First-principles data

At the r²SCAN level, CaAuSi (calcium gold silicide) (P63/mmc, hexagonal) shows a net magnetization of 0.054 T and a spin polarisation P(EF) of -13 %.

At the r²SCAN level, NbNi9As2 (P4/mmm) shows a net magnetization of 0.16 T and a spin polarisation P(EF) of 11 %.

At the r²SCAN level, Fe14IrGe (iron iridium germanide) (Cmmm, orthorhombic) shows a net magnetization of 2.30 T and a spin polarisation P(EF) of -45 %.

At the r²SCAN level, the Sc-Ti-Al compound Sc4TiAl3 (P4/mmm, tetragonal) shows a net magnetization of 0.26 T and a spin polarisation P(EF) of 8 %.